r2SCAN+rVV10 gives Ba4SnS5 (I4) a shear modulus of 20 GPa and a Young's modulus of 53 GPa.
r2SCAN+rVV10 gives the (130) surface of MgTi2O4 (Cmcm) a specific surface energy of 1.49 J m-2.
vdW-DF-cx predicts that TiTe5 (Cmcm) has a volume of 30.7 Å³ per atom.
AMSET (r2SCAN's bands fitted to HSE06's, with spin-orbit coupling) predicts that SiSe (Cmc21) (temperature: 600, bands: hse06, carriers: holes, doping: 19) has a p-type Seebeck coefficient S (10¹⁹ cm⁻³, 600 K, AMSET) of 401 μV/K, an AMSET power factor S²σ at optimal hole doping at 600 K of 21.9 μW/(cm K²), a maximum p-type power factor along the best axis at 600 K from AMSET of 59.6 μW/(cm K²), an AMSET peak σS² along the most favorable axis divided by σS² along the least favorable axis at equal p-type doping and 600 K of 181.5 and a peak p-type ZT at 600 K with an assumed lattice thermal conductivity of 0.83.